Simulation summary

We ran HSE on Cd₂ZnSSe₂ [P3m1] and found that its volume is 25.8 A^3/atom.